Crystal & System & Theory & Remark & Ir–C distance in the transition state, breaking bond [angstrom] & TS imaginary mode frequency with a frozen slab (absolute value) [cm^-1] & Total net Bader charge of the adsorbed species in the TS geometry [e] & ZPE(TS) − ZPE(reactant state) [eV] \\
\hline
Ir(C$_2$H$_5$)(CO)$_3$(a) → Ir(CO)$_3$(a) + C$_2$H$_5$(a), IrAl(110), Al/Ir termination & - & rev-vdW-DF2 & - & 2.52 & 129 & -1.08 & -0.10 \\
reaction IrCp(CO)* → Ir(Cp)* + CO* on Ir(111) & - & rev-vdW-DF2 & - & 2.47 & 95 & 0.16 & -0.01 \\
reaction Ir(acac)(CO)* → Ir(acac)* + CO* on Si-terminated IrSi(011) (axes b < a < c) & acac: acetylacetonate & rev-vdW-DF2 & the barrier may be far too high, as the path may not begin at the reactant's lowest pose & 2.62 & 118 & -1.35 & -0.04 \\